Calculated properties

Ag₂ZnSiO₄ [Pc, #7] / r2SCAN+rVV10 / maximum thickness-mode coupling k_t² for longitudinal bulk acoustic waves 3.0 % / d33,max 16.9 pC/N / maximum longitudinal piezoelectric stress coefficient 0.64 C/m² / maximum effective transverse piezoelectric coefficient e31,f 0.87 C/m² / piezoelectric voltage coefficient g33 along the direction of its maximum 170.6 mV m/N / highest thin-film figure of merit for energy harvesting (e31,f²/ε) 10.3 GPa
zinc-blende magnesium telluride / r2SCAN meta-GGA / maximum thickness-mode coupling k_t² for longitudinal bulk acoustic waves 0.5 % / d33,max 3.6 pC/N / maximum longitudinal piezoelectric stress coefficient 0.14 C/m² / maximum effective transverse piezoelectric coefficient e31,f 0.12 C/m² / piezoelectric voltage coefficient g33 along the direction of its maximum 55.6 mV m/N / highest thin-film figure of merit for energy harvesting (e31,f²/ε) 0.2 GPa
K2CoV2O7 [P-421m] / r2SCAN+U, with HSE06's ε∞ / maximum thickness-mode coupling k_t² for longitudinal bulk acoustic waves 0.0 % / piezoelectric voltage coefficient g33 along the direction of its maximum 15.7 mV m/N / highest thin-film figure of merit for energy harvesting (e31,f²/ε) 0.1 GPa / maximum thickness-shear electromechanical coupling coefficient k² 0.4 %
La₃FeO₆ [Cmc2₁, #36] / r2SCAN+U, with HSE06's ε∞ / maximum thickness-mode coupling k_t² for longitudinal bulk acoustic waves 0.0 % / piezoelectric voltage coefficient g33 along the direction of its maximum 11.0 mV m/N / highest thin-film figure of merit for energy harvesting (e31,f²/ε) 0.7 GPa / maximum thickness-shear electromechanical coupling coefficient k² 0.5 %
Zn₃Mn₉O₁₆ [P-4m2, #115] / r2SCAN+rVV10, with HSE06's ε∞ / maximum thickness-mode coupling k_t² for longitudinal bulk acoustic waves 0.0 % / piezoelectric voltage coefficient g33 along the direction of its maximum 4.6 mV m/N / highest thin-film figure of merit for energy harvesting (e31,f²/ε) 0.0 GPa / maximum thickness-shear electromechanical coupling coefficient k² 0.1 %
Ca4Al6O13 [I-43m] / r2SCAN meta-GGA / maximum thickness-mode coupling k_t² for longitudinal bulk acoustic waves 1.7 % / d33,max 4.9 pC/N / maximum longitudinal piezoelectric stress coefficient 0.39 C/m² / maximum effective transverse piezoelectric coefficient e31,f 0.40 C/m² / piezoelectric voltage coefficient g33 along the direction of its maximum 83.4 mV m/N / highest thin-film figure of merit for energy harvesting (e31,f²/ε) 2.7 GPa
LaYO3 [R3c] / r2SCAN meta-GGA / maximum thickness-mode coupling k_t² for longitudinal bulk acoustic waves 5.68 % / d33,max 9.8 pC/N / maximum longitudinal piezoelectric stress coefficient 1.23 C/m² / maximum effective transverse piezoelectric coefficient e31,f 0.25 C/m² / piezoelectric voltage coefficient g33 along the direction of its maximum 51.0 mV m/N / highest thin-film figure of merit for energy harvesting (e31,f²/ε) 0.3 GPa
barium monoferrite [Cmc2₁, #36] / r2SCAN+U, with HSE06's ε∞ / maximum thickness-mode coupling k_t² for longitudinal bulk acoustic waves 3.7 % / piezoelectric voltage coefficient g33 along the direction of its maximum 80.9 mV m/N / highest thin-film figure of merit for energy harvesting (e31,f²/ε) 2.2 GPa / maximum thickness-shear electromechanical coupling coefficient k² 3.1 %
Cd4ZnS5 [R3m] / r2SCAN meta-GGA / maximum thickness-mode coupling k_t² for longitudinal bulk acoustic waves 1.0 % / d33,max 5.4 pC/N / maximum longitudinal piezoelectric stress coefficient 0.29 C/m² / maximum effective transverse piezoelectric coefficient e31,f 0.31 C/m² / piezoelectric voltage coefficient g33 along the direction of its maximum 63.6 mV m/N / highest thin-film figure of merit for energy harvesting (e31,f²/ε) 1.2 GPa
AlSiCN [Pmn2₁, #31] / r2SCAN meta-GGA / maximum thickness-mode coupling k_t² for longitudinal bulk acoustic waves 1.7 % / d33,max 2.1 pC/N / maximum longitudinal piezoelectric stress coefficient 0.86 C/m² / maximum effective transverse piezoelectric coefficient e31,f 0.60 C/m² / piezoelectric voltage coefficient g33 along the direction of its maximum 22.5 mV m/N / highest thin-film figure of merit for energy harvesting (e31,f²/ε) 4.0 GPa
La₃AlO₆ [Cmc2₁, #36] / r2SCAN+rVV10 / maximum thickness-mode coupling k_t² for longitudinal bulk acoustic waves 0.1 % / d33,max 1.63 pC/N / maximum longitudinal piezoelectric stress coefficient 0.15 C/m² / maximum effective transverse piezoelectric coefficient e31,f 0.37 C/m² / piezoelectric voltage coefficient g33 along the direction of its maximum 10.8 mV m/N / highest thin-film figure of merit for energy harvesting (e31,f²/ε) 1.0 GPa
MgCd2Te3 [Cc] / r2SCAN+rVV10 / maximum thickness-mode coupling k_t² for longitudinal bulk acoustic waves 0.3 % / d33,max 3.5 pC/N / maximum longitudinal piezoelectric stress coefficient 0.13 C/m² / maximum effective transverse piezoelectric coefficient e31,f 0.13 C/m² / piezoelectric voltage coefficient g33 along the direction of its maximum 43.1 mV m/N / highest thin-film figure of merit for energy harvesting (e31,f²/ε) 0.2 GPa